formula  symmetry  system  theory  remark  surface energy [J/m²]  lab value
SiGe₂N₄(010) slab  P2₁/m  thickness t = 6.0 Å  WC  doubtful: it includes the strain energy of another functional's geometry  2.24  -
Ta₂VC₃(010) slab  Immm  thickness t = 8.7 Å  DFT-PBEsol  -  1.67  -
TiMoC(100) slab  I4̄m2  thickness t = 6.3 Å  DFT-PBEsol  -  2.39  -
rock salt calcium selenide(110) slab  Fm3̄m  thickness t = 12.5 Å  DFT-PBEsol  -  0.87  -
TaVP₂(010) slab  Imm2  thickness t = 9.9 Å  PET-OMat-S (machine-learned potential)  -  2.54  -
MoCrC₂(101̄0) slab  P3̄m1  thickness t = 9.7 Å  rev-vdW-DF2  doubtful: it includes the strain energy of another functional's geometry  2.59  -
MgZnO₂(101̄0) slab  R3̄m  thickness t = 5.3 Å  DFT-PBE  -  1.48  -
Nb₂CN(100) slab  C2/m  thickness t = 6.7 Å  r2SCAN+rVV10  doubtful: it includes the strain energy of another functional's geometry  1.77  -
HfZrO₄ (HZO)  Pc  (010) facet, thickness t = 10.5 Å  DFT-PBEsol  -  1.53  -
CaC2-type lutetium dicarbide(100) slab  -  thickness t = 8.8 Å  revPBE+D3(BJ)  doubtful: it includes the strain energy of another functional's geometry  1.79  -
InBP₂(112̄0) slab  P3m1  thickness t = 7.3 Å  SevenNet-0 (machine-learned potential)  -  -0.09  -
AgInS2  Pna21  (010) surface, 4.1 Å film  DFT (LDA)  doubtful: it includes the strain energy of another functional's geometry  0.45  -
Ta₂N (ditantalum nitride)  I4₁/amd  (110) facet, thickness t = 7.7 Å  optB86b-vdW  doubtful: it includes the strain energy of another functional's geometry  3.43  -
Li₂ZnSi₃(112̄0) slab  P3m1  thickness t = 4.1 Å  DFT-PBE  -  0.73  -
GdZn(110) slab  Pm3̄m  thickness t = 5.1 Å  DFT-PBE  -  0.97  -
wurtzite cadmium selenide(101̄0) slab  -  thickness t = 15.2 Å  Stillinger-Weber (force field)  -  0.68  -
Ga₅As₄Sb(010) slab  Cm  thickness t = 4.1 Å  PET-OMAD-S+D3(BJ) (machine-learned potential)  -  0.77  -
CeCu₂Ge₂(100) slab  I4/mmm  thickness t = 4.1 Å  DFT-PBEsol  -  1.53  -
ZrSiC₂(112̄0) slab  P3m1  thickness t = 6.6 Å  DFT-PBEsol  doubtful: the cells may differ in a second way, such as a distortion that only some of them made, so their differences needn't come from the stated change  1.43  -
InGaAlN₃(100) slab  P2₁  thickness t = 9.8 Å  DFT-PBEsol  -  1.94  -
beta-Si3N4  P63/m  (0001) surface, 5.9 Å film  DFT-r2SCAN  doubtful: it includes the strain energy of another functional's geometry  2.89  Si3N4 (phase not stated): mean surface energy = 1.8 J/m² (clean powder surface)
Zr₃C₂N(101̄0) slab  P3̄1m  thickness t = 9.7 Å  MACE-MPA-0 (machine-learned potential)  -  2.62  -
chalcopyrite MgSnAs₂(110) slab  -  thickness t = 6.5 Å  PET-OMat-S+D3(BJ) (machine-learned potential)  -  0.75  -
RbLaO₂(112̄0) slab  R3̄m  thickness t = 7.5 Å  DFT-r2SCAN  doubtful: it includes the strain energy of another functional's geometry  0.80  -
GeC5Si2  Cm  (010) surface, 7.5 Å film  DFT-r2SCAN  -  2.62  -
Sc₃In₂GaN₆(010) slab  C2/m  thickness t = 9.6 Å  DFT-r2SCAN  -  2.11  -
Fe₄Co(001) slab  I4/mmm  thickness t = 14.3 Å  AM05  doubtful: it includes the strain energy of another functional's geometry  3.28  -
TiPtNiAl₃(010) slab  Amm2  thickness t = 5.8 Å  DFT-r2SCAN  doubtful: it includes the strain energy of another functional's geometry  1.80  -
TiAl (titanium aluminide)  C2/m  (001) facet, thickness t = 13.0 Å  PET-MAD-S 1.6 (machine-learned potential)  -  2.53  -
AuCrO2  R-3m  (11-20) surface, 9.1 Å film  vdW-DF-C09  doubtful: it includes the strain energy of another functional's geometry  1.73  -
HfTi2  C2/m  (100) surface, 10.6 Å film  PET-OMat-S (machine-learned potential)  -  1.84  -
Al₅PAs₄(100) slab  Imm2  thickness t = 4.0 Å  PET-OMat-S (machine-learned potential)  -  0.60  -